Simulation summary

formula & space group & system & functional & result \\
\hline
C2 Mo1 V1 & P$\bar{3}$m1, no. 164 & - & r²SCAN-L & density of states within about 0.2 eV of the Fermi level 0.821 states/eV per atom; mean Fermi velocity 2.807 10⁵ m/s \\
Cd6 S1 Se3 Te2 & Pm, no. 6 & Bi$_\text{Te}$ (site 1 of 2), sublattice concentration 1/8 & DFT-r2SCAN & substitution energy 2.10 eV \\
YTi2S4I & P4/mmm & (101) surface, 4.1 Å film & DFT-PBEsol & surface energy 0.34 J/m² \\
Nb1 Ti2(001) & I4/mmm, no. 139 & 17.5 Å thick & DFT-HSE06 & density of states within about 0.2 eV of the Fermi level 1.232 states/eV per atom \\